* CrVB4 (Immm): r²SCAN modulus of rigidity 210 GPa, E 485 GPa, lateral contraction ratio ν 0.15, volumetric mass density 5.14 g/cc, bulk modulus (K) 223 GPa, AU 0.45
* AuLaCa2Ba (P4/mmm): r²SCAN reflectance at 450 nm 55 %, reflectance at 550 nm 58 %, reflectance at 633 nm 59 %, reflectance at 650 nm 59 %